Calculated properties

BiNbC₂ (bismuth niobium carbide) (R3m, rhombohedral), isolated sheet, number of layers: 1 by PBE (remark: doubtful: it includes the strain energy of another functional's geometry) => ΔEf 0.70 eV/atom
Pd-Al compound PdAl₂ (Fm3̄m, cubic) by MS2 (remark: doubtful: it includes the strain energy of another functional's geometry) => ΔEf -0.58 eV/atom
tellurium trioxide (R3̄c, rhombohedral) by PBE (remark: doubtful) => ΔEf -0.81 eV/atom; vs measured: formation enthalpy -348 kJ/mol (298 K)
ordered InTe₀.₅Se₀.₅ (C2/m, monoclinic) by rev-vdW-DF2 => ΔEf -0.37 eV/atom
CdZnS2 (P3m1) by PBEsol => ΔEf -0.69 eV/atom
MoSi7C8 (R3m) by PBEsol => ΔEf -0.13 eV/atom
ordered W₀.₅Mo₀.₅SSe (Pm, monoclinic) by LDA (remark: doubtful: it includes the strain energy of another functional's geometry) => ΔEf -0.86 eV/atom
VNbO5 (P2/m) by PBEsol => ΔEf -2.45 eV/atom